Computed values

When the Sn-C pair (Sn_Si–C_i) in diamond cubic Si (Fd-3m, cubic) (charge +1, spin 1/2, about Cs symmetry, nucleus: Si with 1 C at 1.78 Å and 3 Si at 2.31 to 2.65 Å, 1.78 Å from the atom with the most spin) is calculated with DD-PBE0 on HSE06 geometries (remark: sensitive to the k-mesh; rough, as it's sensitive to the k-mesh; the isotropic part lacks core polarization), the Si-29 contact hyperfine constant is 26.1 MHz and the ²⁹Si anisotropic hyperfine parameter b (with A∥ = a + 2b) is -0.62 MHz.